Computed values

trigonal HfTi2CN2 in P-3m1, W substitutional on Ti (WTi), 1 of 8 replaced by DFT-PBE (remark: doubtful: it includes the strain energy of another functional's geometry) -> substitution energy 2.30 eV
trigonal Al2NbTi3C2 in P3m1, N substitutional on C (NC) (next to 6 Ti), 1 of 8 replaced by PET-OMAD-S (machine-learned potential) -> substitution energy -2.34 eV
tetragonal Cu2LaSi2 in I4/mmm, As substitutional on Si (AsSi), 1 of 10 replaced by DFT-r2SCAN -> substitution energy -0.57 eV
WSeTe, Cl substitutional on Se (ClSe) in a sheet, 1 of 12 replaced by DFT-r2SCAN (remark: doubtful) -> substitution energy 1.02 eV
rhombohedral BiGaMg4 in R-3m, Al substitutional on Mg (AlMg) (10-fold site), 1 of 16 replaced by DFT-PBEsol -> substitution energy 0.56 eV
1T-titanium diselenide, La substitutional on Ti (LaTi), 1 of 9 replaced by SevenNet-l3i5 (machine-learned potential) (remark: doubtful: it includes the strain energy of another functional's geometry) -> substitution energy -0.14 eV
wurtzite silicon carbide, As substitutional on C (AsC), doped at 1 in 18, biaxially strained by +1.5% in the (0001) plane by DFT-PBE -> substitution energy 4.11 eV
Co2NiSi6 in P-3m1, Al substituting for Ni, 1 in 4 by DFT-PBEsol -> substitution energy 3.13 eV
orthorhombic Al12Mo2NbTa in Pmmm, vanadium substitutional on Mo, 1 of 4 replaced by rev-vdW-DF2 (remark: doubtful: it includes the strain energy of another functional's geometry) -> substitution energy -0.28 eV
triclinic GeSi5 in P-1, C substitutional on Ge (CGe), 1 of 4 replaced by DFT-PBE (remark: doubtful) -> substitution energy 1.71 eV
tantalum diselenide, Bi substitutional on Se (BiSe) in a sheet, 1 of 24 replaced by DFT-PBE -> substitution energy 1.82 eV
beta-BiI in C2/m, Te substituting for I (site 1 of 2), 1 in 12 by PET-OMat-S (machine-learned potential) (remark: doubtful: it includes the strain energy of another functional's geometry) -> substitution energy 0.65 eV
Si3C in P-4m2, P substituting for Si (next to 2 C), 1 in 24 by DFT-r2SCAN (remark: doubtful: it includes the strain energy of another functional's geometry) -> substitution energy 0.66 eV
tetragonal CuMgAs in P4/nmm, Be substitutional on Cu (BeCu), 1 of 8 replaced by DFT (LDA) (remark: doubtful: it includes the strain energy of another functional's geometry) -> substitution energy 0.81 eV
trigonal NiCoTiSi6 in P3m1, Cu substitutional on Co (CuCo), 1 of 4 replaced by DFT-r2SCAN -> substitution energy 1.97 eV
cubic Ca3PCl3 in Pm-3m, Ge substitutional on P (GeP), 1 of 4 replaced by DFT-PBEsol (remark: doubtful: it includes the strain energy of another functional's geometry) -> substitution energy 2.88 eV
PtPd2 in P-3m1, Ni substituting for Pd (next to 12 Pd), 1 in 16 by PET-OMat-S (machine-learned potential) -> substitution energy 0.13 eV
tetragonal LiSbTe2 in P-421m, Br substitutional on Te (BrTe), 1 of 16 replaced by DFT-PBEsol (remark: doubtful) -> substitution energy -0.83 eV
monoclinic ZnHg2Te3 in C2, Cd substitutional on Hg (CdHg), 1 of 8 replaced by DFT-r2SCAN -> substitution energy -0.48 eV
hexagonal VBiS4 in P-6m2, Pb substitutional on Bi (Pb(Bi)), 1 of 4 replaced by PET-OMat-S (machine-learned potential) (remark: doubtful: it includes the strain energy of another functional's geometry) -> substitution energy 0.57 eV
monoclinic TaTiSi4 in C2, Zr substitutional on Ti (ZrTi), 1 of 5 replaced by DFT (LDA) (remark: doubtful: it includes the strain energy of another functional's geometry) -> substitution energy 0.04 eV
trigonal Ga4Se3S in P3m1, Zn substitutional on Ga (ZnGa) (site 1 of 4), 1 of 16 replaced by PBE+D3(BJ) -> substitution energy 0.79 eV
monoclinic zirconium disilicide in C2/c, Mo substitutional on Zr (MoZr), 1 of 10 replaced by DFT-r2SCAN (remark: doubtful: it includes the strain energy of another functional's geometry) -> substitution energy 2.23 eV
Bi5Sb3 in R3m, As substituting for Sb, 1 in 12 by PBE+D3(BJ) -> substitution energy 0.12 eV
trigonal Mo2SeTe3 in P3m1, As substitutional on Te (AsTe) (site 1 of 3), 1 of 12 replaced by rev-vdW-DF2 -> substitution energy 0.58 eV
orthorhombic SiSn in Pmma, Sb substitutional on Sn (SbSn), 1 of 16 replaced by RPBE (remark: doubtful: it includes the strain energy of another functional's geometry) -> substitution energy 0.38 eV
hexagonal Ga2InN3 in P63mc, Al substitutional on Ga (AlGa) (site 2 of 2), 1 of 12 replaced by SevenNet-l3i5+D3(BJ) (machine-learned potential) -> substitution energy -1.71 eV
trigonal NiPdSi in P31m, Sb substitutional on Si (SbSi) (next to 6 Ni and 3 Pd), 1 of 9 replaced by rev-vdW-DF2 (remark: doubtful: it includes the strain energy of another functional's geometry) -> substitution energy 2.40 eV
tetragonal niobium monohydride in I4/mmm, Sb substitutional on Nb (SbNb), 1 of 16 replaced by DFT-PBEsol -> substitution energy 0.95 eV
monoclinic Ti4SSe7 in Pm, P substitutional on Se (PSe) (site 7 of 7), 1 of 28 replaced by DFT (LDA) (remark: doubtful: it includes the strain energy of another functional's geometry) -> substitution energy 1.03 eV
cubic PaSO in F-43m, N substitutional on S (NS), 1 of 8 replaced by r2SCAN+SOC -> substitution energy -3.19 eV
trigonal Sn2AuLi in P-3m1, Cd substitutional on Li (CdLi), 1 of 9 replaced by PET-OMat-S (machine-learned potential) -> substitution energy 0.73 eV